Computed values

zinc-blende GaAs [F-43m], germanium interstitial defect (Ge_{i}), most stable configuration on the diffusion path; HSE06 (remark: the same calculation in r2SCAN missed its lab check); elastic dipole P at charge +2, Fermi level at the valence band maximum, with Pij = P δij (positive for expansion of the host) 10.2 eV
3C-Ag, boron interstitial defect (B_{i}), most stable configuration on the diffusion path; PBEsol (remark: this method missed its lab check); principal value of the isotropic elastic dipole tensor, P (positive = expansive) 7.8 eV
face-centered cubic Pt, aluminum substitutional (Al_{Pt}); RPBE (remark: the same calculation in PBEsol missed its lab check); principal value of the isotropic elastic dipole tensor, P (positive = expansive) -2.9 eV
zinc-blende SiGe [F-43m], interstitial Na, an ordered alloy, in the lowest form on its migration path; PBEsol (remark: not checked against measurements); elastic dipole P at charge +1, Fermi level at the valence band maximum, with Pij = P δij (positive for expansion of the host) 8.3 eV
zinc-blende GaP, manganese substitutional on gallium (Mn_{Ga}), charge-state-specific ground-state geometry; DD-r2SCAN (remark: not checked against measurements); elastic dipole P at charge -1, Fermi level at the valence band maximum, with Pij = P δij (positive for expansion of the host) 2.2 eV
diamond cubic Si [Fd-3m], zinc interstitial defect (Zn_{i}), charge-state-specific ground-state geometry; r2SCAN; elastic dipole P at charge +1, Fermi level at the valence band maximum, with Pij = P δij (positive for expansion of the host) 6.2 eV
rock-salt TaC [Fm-3m], indium substitutional on tantalum (In_{Ta}); PBEsol (remark: not checked against measurements); principal value of the isotropic elastic dipole tensor, P (positive = expansive) 8.7 eV
W [Im-3m], Be on W's site; r2SCAN (remark: the same calculation in PBEsol missed its lab check); principal value of the isotropic elastic dipole tensor, P (positive = expansive) -9.2 eV
diamond-cubic Ge, gallium substitutional (Ga_{Ge}), charge-state-specific ground-state geometry; r2SCAN; elastic dipole P at charge -1, Fermi level at the valence band maximum, with Pij = P δij (positive for expansion of the host) 0.2 eV
3C-SiC [F-43m], Mg on Si's site, in its lowest form at each charge; HSE06 (remark: not checked against measurements); elastic dipole P at charge -2, Fermi level at the valence band maximum, with Pij = P δij (positive for expansion of the host) 11.9 eV
fluorite-type NiSi2, antimony substitutional on nickel (Sb_{Ni}); PBEsol (remark: not checked against measurements); principal value of the isotropic elastic dipole tensor, P (positive = expansive) 26.6 eV
BN [F-43m], lithium interstitial defect (Li_{i}), most stable configuration on the diffusion path; HSE06 (remark: not checked against measurements); elastic dipole P at charge +1, Fermi level at the valence band maximum, with Pij = P δij (positive for expansion of the host) 14.3 eV
CsCl-type RuAl, ruthenium vacancy (V_{Ru}); r2SCAN (remark: not checked against measurements); principal value of the isotropic elastic dipole tensor, P (positive = expansive) -2.0 eV
β-NiAl, beryllium substitutional on aluminum (Be_{Al}); r2SCAN (remark: not checked against measurements); principal value of the isotropic elastic dipole tensor, P (positive = expansive) -5.7 eV
Co [Fm-3m], In on Co's site; RPBE (remark: this method missed its lab check); principal value of the isotropic elastic dipole tensor, P (positive = expansive) 11.1 eV
face-centered cubic Rh, niobium substitutional (Nb_{Rh}); RPBE (remark: the same calculation in PBEsol missed its lab check); principal value of the isotropic elastic dipole tensor, P (positive = expansive) 5.1 eV